First-principles data

Calculations on CaNi2Ge2 (No. 139) with r²SCAN yield a bulk modulus B of 97 GPa.
Calculations on ZrNbB2 (No. 38) with r²SCAN yield a formation energy of -0.78 eV atom⁻¹.
Calculations on In4Se3S (R3m) with HSE yield a computed direct band gap of 1.26 eV.
With r²SCAN, we obtain for AuZn2 (I4/mmm) a second-highest principal plasma energy divided by the highest of 1, a flat-surface absorptance averaged over the solar spectrum of 21 %, a visible light transmittance of a film 10 nm thick of 34 %, a plasmonic quality factor −ε_1/ε_2 at 633 nm of 2.10, a reflectivity R(λ = 633 nm) of 83 % and a reflectance contrast between polarisations at 633 nm of 9 points.
Calculations on Pd4Cu3Al2 (No. 139) with r²SCAN yield a mass per unit volume of 9.26 g cm⁻³, a ΔE vs. competing phases of 29 meV/atom, a cohesive energy of 4.46 eV atom⁻¹ and a DOS at the Fermi level of 0.28 per eV per atom.
Calculations on Y2Ni4AlSi3 (No. 115) with r²SCAN yield a volume per atom of 15.0 Å3/atom.
With r²SCAN, we obtain for Zr2Ru3Ga9 (No. 63) a net magnetic moment μ of 0.00 Bohr magnetons per atom.
Calculations on Nb2AlC MAX phase with r2SCAN, harmonic yield an upper limit of the r2SCAN phonon spectrum of 642 cm^-1, a DFT (r2SCAN) frequency of the lowest-lying period-doubling lattice mode (imaginary taken as negative) of 55 cm^-1, a first phonon band gap edge ratio from r2SCAN (upper/lower, 1 when there is no gap) of 1.14 and a r2SCAN harmonic volumetric specific heat at 298 K of 2.293 MJ/(m³·K).
Calculations on Ti4Mn2Si5 (No. 72) with r2SCAN, with independent particles yield an optical constant k of the film at 365 nm of 2.26 and a real part of the film's complex refractive index at 365 nm of 2.75.
With Boltzmann equation in r2SCAN+U, we obtain for nickel(II) oxalate (No. 14) a coherence fraction κ_C/κ_L at 300 K (r2SCAN+U, BTE) of 3.00 % and a mode-averaged phonon linewidth normalized by frequency at 300 K in r2SCAN with a Hubbard U correction of 1.6 %.
With r2SCAN+rVV10, we obtain for Sc3Sb2Se (No. 71) a volume per atom of 23.5 Å3/atom.
Calculations on GeNb2O6 (No. 15) with HSE yield a computed VBM–CBM gap of 2.75 eV.
Calculations on double perovskite strontium magnesium tungstate (No. 87) (gap: G0W0, wavelength: 365, thickness: 500) with r2SCAN with independent particles and G0W0's gap, where absorption reaches 1 per μm yield an absorption onset (α = 1 μm⁻¹) of 5.28 eV.
With Boltzmann equation in r2SCAN, we obtain for Ba2ZnSb2 (No. 72) a relative coherence contribution to the lattice thermal conductivity at 300 K (BTE, r2SCAN) of 6.75 %, a κ_L anisotropy (max/min) at 300 K from the r²SCAN phonon BTE of 1.41, a minimum over directions of the lattice thermal conductivity κ_l at 300 K from r2SCAN Boltzmann transport of 1.20 W/mK, a mean ratio of phonon line width to phonon frequency at 300 K (DFT-BTE, r2SCAN) of 1.88 % and an average κ_L (r2SCAN, 300 K) of 1.4 W/mK.
With r²SCAN, we obtain for PrPd4Ag (F-43m) a 300 K resistivity of 8-nm-wide square nanowires from r2SCAN, corrected for spin-orbit interaction where applicable of 44.5 uOhm cm, an electron transport relaxation time τ_tr at 300 K (Drude model, r2SCAN, incl. any SOC correction) of 10.4 fs, a r2SCAN Ziman electron-phonon resistivity at 77 K, SOC-corrected where applicable of 5.46 uOhm cm, a bare plasma frequency from the r2SCAN functional, after any correction for spin-orbit effects of 4.25 eV, a temperature coefficient of the phonon-limited resistivity at 300 K of 0.345 % per K and a resistivity anisotropy ρ_max/ρ_min (r2SCAN, with any spin-orbit correction) of 1.00.
With r²SCAN, we obtain for Hf4C3Sb (No. 194) a modulus of rigidity (G) of 114 GPa and a Young's modulus (Y) of 284 GPa.
Calculations on Ti2Ge3Si (C2221) with r²SCAN yield a volume per atom of 15.3 Å3/atom.
With r2SCAN+rVV10, we obtain for Sr3In2P4 (No. 58) a net magnetic moment μ of 0.00 Bohr magnetons per atom.
Calculations on wurtzite zinc(II) oxide (No. 186) with r²SCAN yield a computed Kane parameter E_p for the transition across the lowest direct bandgap of 3.21 eV.
With DEVSIM, from AMSET on HSE06's bands, we obtain for YAs3S6 (No. 148) an I_on (n-type FET) of 194 μA/μm.
With strained cells' stresses (r2SCAN+rVV10), we obtain for MgCd4Se5 (No. 82) a P-wave modulus M as provided to AMSET of 73 GPa.
With PBEsol, with HSE06's band energies, we obtain for Cu2GaAlO4 (No. 164) a μ(m*_DOS/m_0)^(3/2) for electrons of 87 cm²/Vs and a c-axis electron mobility of 260 cm²/Vs.
With anisotropic Eliashberg theory in r2SCAN, we obtain for Sc2TiN3 (No. 139) an anisotropic Migdal–Eliashberg critical temperature T_c calculated with r²SCAN of 10.6 K.
Calculations on Rb2AgCrCl6 (No. 164) with r²SCAN yield a computed VBM–CBM gap of 2.09 eV.